Computed values

| formula | space group | system | functional | remark | result |
|---|---|---|---|---|---|
| hafnium zirconate | Pc | pair made of a lanthanum atom occupying a hafnium lattice site and a silicon atom occupying a hafnium lattice site (La_{Hf}–Si_{Hf}), polar orthorhombic phase, Hf and Zr in alternate (001) planes, charge 0, spin 1/2, about C1 symmetry, nucleus: Hf with 7 O at 2.07 to 2.20 Å, 2.14 Å from the atom with the most spin | DFT-HSE06 | a lower, rearranged state exists; the isotropic part lacks core polarization | isotropic ¹⁷⁷Hf hyperfine coupling a -14.2 MHz; axial ¹⁷⁷Hf hyperfine coupling b (A∥ = a + 2b) -0.52 MHz |
| Au | Fm-3m | interstitial N, most stable site, N next to 4 Au | DFT-r2SCAN | - | shortest N-Au distance 2.07 Å; distance of N from the nearest ideal Au site 1.78 Å |
| amorphous SiO2 with a surface OH concentration of 4.1 per nm² | - | reaction O-H* + O-AlBr2* → (O)2AlBr* + HBr (later ligand exchange; following O-H* + AlBr3 → O-AlBr2* + HBr; the grafted Al is bonded to one O and one OH of the surface), periodic surface cell, 1.45 nm² | r2SCAN+rVV10 | one patch of a glass that a learned potential made | H-Br distance at the transition state (a bond that the reaction forms) 1.44 Å; O-H distance at the transition state (a bond that the reaction breaks) 2.36 Å; Al-Br distance at the transition state (a bond that the reaction breaks) 2.51 Å; lower bound on the transition state's imaginary frequency 346 cm-1 |
| amorphous In-Ga oxide (In:Ga = 1:2) | - | Ga atom (bonded to 5 O; 3.96 Å from the defect) at an O vacancy holding two H (charge 0; as two H on metals; the missing O was bonded to 3 Ga; nearest metals Ga at 1.9 Å, Ga at 2.3 Å, Ga at 2.7 Å, Ga at 3.0 Å and Ga at 3.3 Å) | DFT-r2SCAN | not checked against measurements; a learned potential made the glass; includes a lasting rearrangement of the glass; with the core hole its sign may differ | initial-state Ga 1s binding-energy shift (relative to its element's mean in the defect-free film) -0.01 eV; initial-state Ga 1s binding-energy shift (relative to the same atom without the defect) -0.04 eV |
| cubic trimolybdenum silicide | Pm-3n | interstitial gallium (Ga_{i}) | RPBE on r2SCAN geometries | not checked against measurements | solution energy (against bulk Ga) 5.89 eV |
| monoclinic hafnium(IV) oxide | - | pair made of an indium atom occupying a hafnium lattice site and an yttrium atom occupying a hafnium lattice site (In_{Hf}–Y_{Hf}), charge -1, spin 1/2, about C1 symmetry, nucleus: Hf with 7 O at 2.03 to 2.24 Å, 2.13 Å from the atom with the most spin | PBEsol on HSE06 geometries | this charge is never the stable one | net spin on the atom (in its Voronoi cell) -0.009 electrons |
| one lead atom on free-standing graphene with a six-atom hole (one ring) whose 6 rim atoms each carry one fluorine atom | - | - | r2SCAN+rVV10 | this method missed its lab check | energy relative to the free atom (at the transition state for passing through) 0.24 eV; energy relative to bulk Pb (at the transition state for passing through) 3.34 eV; energy relative to an adatom on the pristine sheet (at the transition state for passing through) 0.71 eV |
| gas-phase oxidative addition of GeH4 to Rh(CH2CHCH2)(CO)2 to form RhH(CH2CHCH2)(GeH3)(CO)2 | - | - | transition-state theory with Eckart tunneling on ωB97M-V//ωB97X-D3(BJ) | this method missed its lab check on rates; part of the path wasn't followed, so the barrier may be higher; may be far slower at low pressure | log10 of the reaction probability per collision (100 °C, high-pressure limit) -5.9; log10 of the reaction probability per collision (200 °C, high-pressure limit) -5.6; log10 of the reaction probability per collision (300 °C, high-pressure limit) -5.4; log10 of the reaction probability per collision (400 °C, high-pressure limit) -5.2 |
| diamond(100)-(2×1), with one H on each dimer atom, after adsorbing 15.8 O per nm² | - | removal of one surface atom as C(g), 1.01 nm² cell | RPBE//r2SCAN+rVV10 | not checked against measurements; an upper bound | removal energy (at the easiest site found, with any ligands taken from the surface) 9.16 eV |
| antiparallel bilayer of MgBr2 on GaSe midway between AbbA BaC and AbbA CbA stacking | - | stacking listed bottom to top, anions in uppercase, layers strained to a common in-plane lattice constant | optB86b-vdW | not checked against measurements | electrostatic potential step (vacuum above minus below) 107.1 mV |
| Al2O3 (amorphous, bare surface) | - | In atom (bonded to 2 C, and to O of the surface) of intact adsorbed InMe3, adsorbate coverage of 0.90 per nm² | PBEsol ΔSCF on r2SCAN+rVV10 geometries | not checked against measurements; one small patch, and a learned potential made the glass; partly dissociated, with a bond stretched by over 18%; at best metastable, as a reacted form is lower | core-level In 3d5/2 binding-energy shift (relative to In bonded to 3 C in gaseous InMe3) 0.34 eV |
| gallium mononitride | - | pair made of a manganese atom occupying a gallium lattice site and a phosphorus atom occupying a nitrogen lattice site (Mn_{Ga}–P_{N}), charge +2, spin 1, about C3v symmetry, nucleus: P with 1 Mn at 2.16 Å and 3 Ga at 2.27 Å, part of the defect, 2.16 Å from the atom with the most spin | DD-PBE0 on HSE06 geometries | - | net spin on the atom (in its Voronoi cell) -0.090 electrons |
| aluminium nitride | - | carbon atom occupying an aluminum lattice site (C_{Al}), total spin moment of 1 μB in the 0 charge state and 0 μB in the -1 charge state | DFT-HSE06 | such values missed their lab check | emission width at 0 K (hole capture at charge -1) 0.82 eV |
| a bilayer of WSiGeN4 (N-Si-N-W-N-Ge-N from the bottom) on MoSi2N4 in AbBcBbA AcCbCcA stacking | - | sites lettered from the bottom, anions in capitals, strained to a common lattice | HSE06-D3(BJ) on r2SCAN+rVV10 geometries | not checked against measurements | electrostatic potential step (vacuum above minus below) -561.3 mV |
| Si(100)-(2×1):H with one H per dimer atom | - | etch step (*Si)2(*SiH)SnH + H(g) → (*Si)2SnH2 + *SiH• (H• breaking the Sn-Si dimer bond, from the Sn side; Sn in place of the reacting Si atom), supercell cross-section 1.18 nm² | HSE06-D3(BJ)//r2SCAN+rVV10 with a ωB97M-V cluster correction | not checked against measurements | reaction energy (from the separated reactants to the product) -0.94 eV |
| amorphous In-Zn-O with In:Zn = 1:1 | - | O atom (bonded to 1 In and 2 Zn; 3.33 Å from the defect) at an O vacancy with one H 2.0 Å away (charge -1; as H on metal; the missing O was bonded to 1 In and 3 Zn; the metals nearest to the vacant site are In at 1.6 Å, Zn at 1.9 Å, Zn at 2.1 Å, Zn at 2.6 Å and Zn at 3.3 Å) | DFT-r2SCAN | such values missed their lab check; a learned potential made the glass; it may ionize in a larger cell; metals trap two of the electrons, and in HSE06 such forms are almost never as stable as charge +1 | quadrupole coupling C_Q of ¹⁷O 3.69 MHz; field-gradient asymmetry η 0.59 |